Computed values

Compound; System; Theory; Remark; Local s spin magnetization inside the PAW sphere [electrons]; p-electron spin moment of the atom within its PAW sphere [electrons]
a-InGaZnO4 at a low density of 4.75 g/cm³; "O atom (neighbours Zn at 1.92 Å (which has 4 O), Zn at 1.95 Å (4 O), In at 2.04 Å (2 O); 3.54 Å from the defect) at an O vacancy holding one H (charge 0; as H on metal; the missing O was bonded to 2 In and 1 Ga; nearest metals Ga at 1.8 Å, In at 2.0 Å, In at 3.0 Å, Zn at 3.1 Å and In at 3.8 Å)"; HSE06 on r2SCAN geometries; "a learned potential made the glass; this form is never the stable one in HSE06"; 0.008; 0.119